First-principles data

compound; symmetry; method; result
Fr2TlYBr6; Fm-3m; r2SCAN+rVV10; formation energy -1.87 eV atom⁻¹
U2Co2In; P4/mbm; DFT-r2SCAN; "modulus of the U atomic spin moment with SO coupling 1.67 μ_B; modulus of the Co atomic spin moment with SO coupling 0.87 μ_B; net spin moment with SOC 2.77 μB per formula unit"
Mn3Pd12Ga; P4/mmm; DFT-r2SCAN; "average QTAIM atomic volume of Mn 10.8 Å3; average QTAIM atomic volume of Pd 16.0 Å3; average QTAIM atomic volume of Ga 11.9 Å3"
Rb2SnSbH; P21/m; r2SCAN+rVV10; "electron effective mass for density of states calculations 0.43 mₑ; NC (300 K) 7e+18 cm^-3; energy of the next conduction band above the lowest one 0.42 eV; hole effective mass 0.57 mₑ; density of states effective mass of holes 0.75 mₑ; effective valence band density of states (300 K) 1.6e+19 cm^-3"
Ni3CoS4; P-43m, #215; DFT-r2SCAN; "interband contribution to ε2 at 3 eV 6.7; interband contribution to ε2 at 5 eV 3.9"
CsMnInF6; Imma, #74; r2SCAN+U shifted to the HSE06 gap; "RI at 589 nm (along a) 1.48; refractive index along the b axis at 589 nm 1.47; nc(589 nm) 1.48"
Cs3RbV2O7; C2/m; DFT-r2SCAN; "E_above_hull 7 meV per atom; cohesive energy (E_coh) 4.93 eV atom⁻¹; ρ_calc 4.21 g/cm³"
Ca3Pd2Ag4; C2/m, #12; DFT-r2SCAN; "interband contribution to ε2 at 0.5 eV 84; interband contribution to ε2 at 0.75 eV 48; interband contribution to ε2 at 1 eV 31; interband contribution to ε2 at 1.25 eV 19; interband contribution to ε2 at 1.5 eV 12; interband contribution to ε2 at 2 eV 7.2"
Ca3ZnGa3Ge2; P-62m, #189; DFT-r2SCAN; average imaginary part of the interband relative permittivity (800–2500 nm) 27
TlCo2CrCl8; R-3, #148; DFT-HSE06; "maximum absolute local magnetic moment on Cr (atomic-sphere integration) 2.74 μ_B; maximum absolute local magnetic moment on Co (atomic-sphere integration) 2.57 μ_B"
Ta2RuPt6; C2/m; DFT-r2SCAN; "average Ta Bader charge 1.73 e; average Ru Bader charge -0.10 e; average Pt Bader charge -0.56 e"
Y4CoPt3; Pmm2; DFT-r2SCAN; magnetization M 0.16 μB per atom